Computed values

Ba3 Na1 O6 Ru1 [R-3c, no. 167], Cs(Ba) center, on 1 of 12 sublattice sites / DFT (r2SCAN) (remark: not the ground state) / substitution energy E_sub 4.23 eV
AuInSn [F-43m] / DFT (LDA) / elastic tensor component C44 16.68 GPa / polycrystalline Poisson's ratio ν (Hill average) 0.403 / longitudinal wave speed c_L in a polycrystal 3.275 km s⁻¹ / aggregate shear-wave velocity V_S 1.322 km s⁻¹ / Debye temperature (elastic) 155.5 K
Ca4La [R-3m] / PET-OMat-S (machine-learned potential) / elastic tensor component C44 7.58 GPa / polycrystalline Poisson's ratio ν (Hill average) 0.291 / longitudinal wave speed c_L in a polycrystal 3.462 km s⁻¹ / aggregate shear-wave velocity V_S 1.878 km s⁻¹ / Debye temperature (elastic) 181.1 K
Cu3 Na1 S2 Te2 Zr1 [Cmm2, no. 35] / GW (G0W0 from r²SCAN) / computed band gap 2.03 eV
YSeO3F [P21/c], P substituting for O (3-fold site), 1 in 12 / DFT-PBEsol / M_tot per cell 1 μB
Ge3 Hf3 V2 [P63/mcm, no. 193], Ta(Hf) center, on 1 of 12 sublattice sites / DFT (r2SCAN) / unit-cell edge length a 7.696 Å / c lattice constant 5.186 Å / mean dopant–neighbour distance over the 5 closest atoms 2.689 Å / ΔV/V (per-atom volumes) -0.764 %
N1 O1 Sb1 Th2 [I-4m2, no. 119], (100) face, 12.0 Å thick film / DFT (LDA) / work function 3.28 eV
Hf1 W1 Zn4 [F-43m, no. 216], neutral Hf(Zn) center, 24-atom host supercell, chemical potentials taken from the elemental phases / DFT-PBEsol / E_form 1.18 eV